Computed values

At the HISS+SOC level, As2STe2 (space group R-3m) shows a computed energy band gap of 0.97 eV. According to LDA, CaZnGa2Al (space group I-4m2) (+3% biaxial strain in the (001) plane) has a computed energy band gap of 0.00 eV. At the HSE06 level, the magnesium cadmium zinc selenide MgCdZn3Se5 (space group R3m) shows a computed energy band gap of 2.03 eV. According to HSE06, CoNiAl5 intermetallic (space group Cm) has a computed energy band gap of 0.00 eV. At the AM05 level, the barium magnesium sulfide BaMgS2 (space group Cmcm) shows a computed energy band gap of 2.26 eV. According to HSE06, B2GaNSb2 (space group P3m1) has a computed energy band gap of 0.00 eV. At the DD-RSH-CAM level, CuGeNO (space group Pmc2_1) shows a computed energy band gap of 3.23 eV. According to PBEsol, Ba2GaAl intermetallic (space group R3m) (+4.5% equibiaxial strain in (0001)) has a computed energy band gap of 0.00 eV.